Calculated properties

compound; space group; functional; elastic constant C13 [GPa]; elastic constant C33 [GPa]; elastic constant C44 [GPa]; Poisson's ratio (Hill average); longitudinal speed of sound in a polycrystal [km/s]; transverse speed of sound in a polycrystal [km/s]
Li2TlAlSe4; I-4; vdW-DF-C09; 30.23; 47.77; 19.50; 0.331; 3.306; 1.662
ZrTiAg; No. 107; GGA-PBEsol; 107.2; 151.2; 72.59; 0.328; 4.930; 2.495